DFT results

crystal & symmetry & method & spread of the absorption onset energy E$_{onset}$ between polarisations [eV] & high-frequency dielectric constant ε$_∞$ in the independent-particle approximation & maximum theoretical power conversion efficiency (PCE) of a solar absorber layer 500 nm thick [%] & α(589 nm) [per μm] \\
\hline
Cu2CdGeTe4 & I-42m & r2SCAN+rVV10 with independent particles and HSE06's gap & 0.01 & 12.42 & 21.2 & 30.81 \\
tetragonal lead lutetium oxide Pb$_4$Lu$_2$O$_7$ & P-42m & r2SCAN with independent particles and HSE06's gap & 1.19 & 5.47 & 22.4 & 1.51 \\